First-principles data

| formula | space group | case | functional | remark | result |
|---|---|---|---|---|---|
| ZrVMn₄ | F4̄3m, No. 216 | neutral vacancy on the vanadium sublattice (v_{V}), 24-site supercell | r²SCAN | doubtful | density of states within about 0.4 eV of the Fermi level 0.920 states/eV per atom; spin polarisation near the Fermi level -9.48 %; net spin moment of the cell 27.3 μB; largest spin moment on one atom 2.710 μB |
| NbRh2Pd | P4/mmm | - | optPBE-vdW | - | density of states within about 0.4 eV of the Fermi level 0.690 states/eV per atom |
| SrZn₂As₂ | - | (100) film, approximately 8 Å thick, indexed in the unit cell of the ordered structure | SG4 | - | ionization potential 3.6 eV |
| ordered Hf₀.₅Zr₀.₅V₂ | F4̄3m, No. 216 | manganese substitutional on hafnium (Mn_{Hf}), on 1 of 4 sublattice sites | r²SCAN | doubtful | net spin moment of the cell 5.09 μB |